Computed values

A (10-10) slab of HfV2B6 [P6/mmm] (t_film = 4.6 Å) was studied in r2SCAN, where its D(E) averaged from about 0.2 eV below to about 0.2 eV above EF equals 0.473 states/eV per atom.
Cd3Mg2ZnSe5Te [Cm] was studied in PET-MAD-S 1.6+D3(BJ) (machine-learned potential), where its Hill shear modulus equals 17.45 GPa, its E_Hill equals 46.80 GPa, its maximum zone-centre phonon frequency ω_max of the modelled cell equals 309.6 cm^-1, its mixing energy relative to Cd3Zn3Se5Te and Cd3Mg3Se5Te in the Cm structure equals 9.656 meV atom⁻¹, its Poisson's ratio from the Hill-averaged bulk and shear moduli equals 0.341 and its aggregate compressional wave velocity VP equals 3.842 km s⁻¹.